Computed values

Compound & Space group & System & Theory & Remark & Result \\
\hline
AlAsGa5P5 & P3m1, trigonal & point defect V(Ga)× (site 1 of 5), 48-atom cell & DFT-r2SCAN & doubtful: the moment doesn't fit the electron count, so bands are partly filled on this k-mesh & total spin moment m_s of the cell 1.216 μ_B; highest spin magnetic moment among all atomic sites 0.374 μ_B \\
Fe4Ga4Y3 & I-42m, tetragonal & point defect V(Y)×, 33-atom cell & DFT-HSE06 & doubtful: the cells may differ in a second way, such as a distortion that only some of them made, so their differences needn't come from the stated change & total spin moment m_s of the cell 30.7 μ_B; highest spin magnetic moment among all atomic sites 2.947 μ_B \\
AuBiK2 & Cmcm, orthorhombic & point defect Si(Bi), 1 in 8 & DFT-PBEsol & - & total spin moment m_s of the cell 1 μ_B; highest spin magnetic moment among all atomic sites 0.177 μ_B \\
KNCO & R3m & Si substituting for N, 1 in 16 & DFT-HSE06 & - & total spin moment m_s of the cell 1 μ_B; highest spin magnetic moment among all atomic sites 0.178 μ_B \\
Cr2Hf2N5Ti & R-3m, rhombohedral & point defect V(Ti)×, 40-atom cell & r2SCAN+rVV10 & doubtful & total spin moment m_s of the cell 21.18 μ_B \\
Ba2O7Si2Zn & C2/c, monoclinic & point defect Rb(Ba), 25% Rb & r2SCAN+rVV10 & - & total spin moment m_s of the cell 1 μ_B; highest spin magnetic moment among all atomic sites 0.157 μ_B \\
S3Se2Sn4Te3 & Cm, monoclinic & point defect Fe(Sn) (next to 3 S, 2 Se and 1 Te), 1 in 8 & DFT-HSE06 & - & total spin moment m_s of the cell 0.638 μ_B; highest spin magnetic moment among all atomic sites 1.486 μ_B \\
wurtzite magnesium selenide & P63mc, hexagonal & point defect Sn(Se), 1 in 24 & mBEEF & - & total spin moment m_s of the cell 1.998 μ_B; highest spin magnetic moment among all atomic sites 0.652 μ_B \\